First-principles data

| Formula | Symmetry | Functional | Shear modulus G [GPa] | Young's modulus E [GPa] |
|---|---|---|---|---|
| V5Te4 | C2/m, no. 12 | r2SCAN+rVV10 | 34 | 85 |
| ThZrC2 | R-3m, no. 166 | r2SCAN meta-GGA | 110 | 273 |